Computed values

compound, symmetry, system, theory, remark, result
TaReGe, P-62m, -, HSE06, -, electronic DOS in a window of about ±0.2 eV centered on the Fermi energy 0.367 states/eV per atom
CrSeS, P3m1, -, LDA (VWN), -, electronic DOS in a window of about ±0.2 eV centered on the Fermi energy 0.642 states/eV per atom; mean carrier speed at the Fermi energy 2.926 10⁵ m/s; spin polarisation of the electronic states near the Fermi level 78.98 %; maximum spin magnetic moment on a single atom 2.223 μB
Ti3Au2In, P4/mmm, at 4 GPa, r2SCAN, -, electronic DOS in a window of about ±0.2 eV centered on the Fermi energy 0.680 states/eV per atom; spin polarisation of the electronic states near the Fermi level 14.55 %
TiVAs, P-62m, -, MS-B86bl, -, electronic DOS in a window of about ±0.2 eV centered on the Fermi energy 0.330 states/eV per atom; spin polarisation of the electronic states near the Fermi level -19.24 %; maximum spin magnetic moment on a single atom 1.431 μB
Co2FeNiS6, #146, +0.75% uniaxial strain along [0001], LDA, -, electronic DOS in a window of about ±0.2 eV centered on the Fermi energy 0.450 states/eV per atom
Ti3Rh, #63, -, mBEEF, -, electronic DOS in a window of about ±0.2 eV centered on the Fermi energy 0.867 states/eV per atom
HfPt, #51, -, r2SCAN, -, electronic DOS in a window of about ±0.2 eV centered on the Fermi energy 0.643 states/eV per atom; mean carrier speed at the Fermi energy 4.571 10⁵ m/s
AgSe, I4/m, -1.2% uniaxial strain along [001], LDA, -, electronic DOS in a window of about ±0.2 eV centered on the Fermi energy 0.336 states/eV per atom
WNb5Al2, #115, -, r2SCAN+D3(BJ), -, electronic DOS in a window of about ±0.2 eV centered on the Fermi energy 1.180 states/eV per atom
LaCoZn6, #123, -, r2SCAN, not the ground state, electronic DOS in a window of about ±0.2 eV centered on the Fermi energy 0.533 states/eV per atom; spin polarisation of the electronic states near the Fermi level -9.04 %; maximum spin magnetic moment on a single atom 1.758 μB
SnSe2, R-3m, +2% uniaxial strain along [11-20], vdW-DF-cx, -, electronic DOS in a window of about ±0.2 eV centered on the Fermi energy 0.153 states/eV per atom; mean carrier speed at the Fermi energy 2.451 10⁵ m/s; ΔE vs. the undeformed cell 2.677 meV atom⁻¹; tension-positive uniaxial stress 1.562 GPa
Mn2Co4AlGe, P4/mmm, -, PBEsol, -, electronic DOS in a window of about ±0.2 eV centered on the Fermi energy 0.402 states/eV per atom; spin polarisation of the electronic states near the Fermi level 94.50 %; maximum spin magnetic moment on a single atom 2.720 μB
Li3ScBi2, #164, -, rev-vdW-DF2, -, electronic DOS in a window of about ±0.2 eV centered on the Fermi energy 0.167 states/eV per atom
La4NiPdN4, #65, -, GAM, -, electronic DOS in a window of about ±0.2 eV centered on the Fermi energy 0.204 states/eV per atom
ordered PbGe0.8Sn0.2, #44, -, LDA, -, electronic DOS in a window of about ±0.2 eV centered on the Fermi energy 0.198 states/eV per atom
Au5Si3, #123, -, r2SCAN-L, -, electronic DOS in a window of about ±0.2 eV centered on the Fermi energy 0.297 states/eV per atom
Mo4InAlC2, P-6m2, -, HSE06, -, electronic DOS in a window of about ±0.2 eV centered on the Fermi energy 0.410 states/eV per atom
PbSnZnSe3, #107, -, r2SCAN, "doubtful: the average over energy may be far from the value at the Fermi level itself, and can even change the other way", electronic DOS in a window of about ±0.2 eV centered on the Fermi energy 0.091 states/eV per atom
Au3AgSn3, #8, +1% biaxial strain in the (100) plane, LAK, -, electronic DOS in a window of about ±0.2 eV centered on the Fermi energy 0.338 states/eV per atom
trigonal BaSi2, -, -2% uniaxial strain along [1-100], r2SCAN, -, electronic DOS in a window of about ±0.2 eV centered on the Fermi energy 0.277 states/eV per atom; mean carrier speed at the Fermi energy 5.784 10⁵ m/s; ΔE vs. the undeformed cell 2.900 meV atom⁻¹; tension-positive uniaxial stress -1.892 GPa
Ta2Nb2VC5, R3m, -, vdW-DF-C09, -, electronic DOS in a window of about ±0.2 eV centered on the Fermi energy 0.390 states/eV per atom
Rh4PdSi2, #166, -, PBEsol, -, electronic DOS in a window of about ±0.2 eV centered on the Fermi energy 0.619 states/eV per atom; isotropic shear modulus μ (Hill approximation) 46.53 GPa; VRH Young's modulus 130.5 GPa; second-order elastic constant C11 301.6 GPa; second-order elastic constant C12 254.7 GPa; second-order elastic constant C13 183.5 GPa
BaMoF6, #148, -, r2SCAN, "doubtful: the average over energy may be far from the value at the Fermi level itself, and can even change the other way", electronic DOS in a window of about ±0.2 eV centered on the Fermi energy 0.995 states/eV per atom
MgLuPd4In2, R-3m, +1.5% uniaxial strain along [0001], v2-sregTM, -, electronic DOS in a window of about ±0.2 eV centered on the Fermi energy 0.375 states/eV per atom
Fe5Ga2Si, #139, -, r2SCAN, -, electronic DOS in a window of about ±0.2 eV centered on the Fermi energy 0.971 states/eV per atom; spin polarisation of the electronic states near the Fermi level -49.10 %; maximum spin magnetic moment on a single atom 2.559 μB
CoSn, Pm-3m, -, PBEsol, -, electronic DOS in a window of about ±0.2 eV centered on the Fermi energy 1.000 states/eV per atom; mean carrier speed at the Fermi energy 2.379 10⁵ m/s; spin polarisation of the electronic states near the Fermi level -62.20 %; isotropic shear modulus μ (Hill approximation) 17.17 GPa; VRH Young's modulus 49.43 GPa; second-order elastic constant C11 150.1 GPa
Hg3Mg2Te5, R-3m, -, r2SCAN, "doubtful: the k-mesh, or the interpolation on it, may be too coarse", electronic DOS in a window of about ±0.2 eV centered on the Fermi energy 0.408 states/eV per atom
InBiS2, #12, at 6 GPa, r2SCAN-L, -, electronic DOS in a window of about ±0.2 eV centered on the Fermi energy 0.125 states/eV per atom
Cd2SnS3, #71, -, LDA, -, electronic DOS in a window of about ±0.2 eV centered on the Fermi energy 0.141 states/eV per atom
Mo4Ru5Al, #123, -, BEEF-vdW, -, electronic DOS in a window of about ±0.2 eV centered on the Fermi energy 1.021 states/eV per atom
AlBiTe, #36, on the lattice of AlBiSe, rev-vdW-DF2, -, electronic DOS in a window of about ±0.2 eV centered on the Fermi energy 0.224 states/eV per atom
Sc3CoGa3Ge2, #189, +0.75% uniaxial strain along [1-100], HSE12s, -, electronic DOS in a window of about ±0.2 eV centered on the Fermi energy 0.207 states/eV per atom; ΔE vs. the undeformed cell 0.473 meV atom⁻¹; tension-positive uniaxial stress 1.224 GPa